DFT results

When zincblende Sn0.5Ge0.5 (biaxial ε_∥ = -1.5%, (001) plane) is calculated with DFT (PBEsol), the volume is 28.0 Å³ per atom.
When 15R-SiC (R3m) is calculated with PET-MAD-S 1.6+D3(BJ) (machine-learned potential), the energy relative to the zinc blende structure is 3.85 meV/atom.
We ran DFT-LDA on Ga2LuNi2 (I4/mmm, #139) (cell parameters taken from LuNi2Si2) and found that its density of states within about 0.2 eV of the Fermi level is 0.699 states/eV per atom.
We ran TPSS on HfZrMo2N4 (P4/mmm) and found that its volume is 11.0 Å³ per atom.